Calculations on CrXeF6 (space group P2_1/c) with r2SCAN+U+rVV10 yield a pressure derivative of the band gap of -40.9 meV/GPa, a computed hydrostatic deformation potential of the gap (dE_g/dlnV) of 0.65 eV, a computed direct band gap deformation potential ∂Eg,dir/∂ln V of 0.61 eV, a volume scaling exponent of the magnetic moment of 0.02 and a bulk modulus B of 15.9 GPa.
Calculations on Ti20Si12C (space group P2/m) with r2SCAN yield an elastic modulus c46 of 6.0 GPa.
Calculations on SrAg6Sn6 (space group Immm) with r2SCAN yield a CIELAB lightness of 86, an a* of 0.00, a CIE b* of 1 and a CIELAB chroma of 1.
With r2SCAN, we obtain for Fe2Ni2Ir (space group C2/m) a magnetization M of 1.65 μB/atom.